formula & space group & case & method & remark & result \\
\hline
La$_5$P$_4$Sb & C2/m, no. 12 & neutral lanthanum monovacancy (next to 6 P), 30 atoms per supercell, pure elements as reference & BLYP & doubtful: it includes the strain energy of another functional's geometry & ΔE$_f$ 6.33 eV \\
ScNiAl2 & Cmcm & (001) surface, 16.6 Å film & DFT (PBEsol) & - & surface energy 2.12 J/m2 \\
O$_8$Si$_3$Ti & P3, no. 143 & neutral silicon self-interstitial, supercell size: 36 atoms & HSE06 hybrid DFT & - & maximum change in position of a host atom 0.559 Å \\
InSiS3 & P-31m & sheet, 2 layers & rev-vdW-DF2 & - & electron affinity (EA) 4.92 eV \\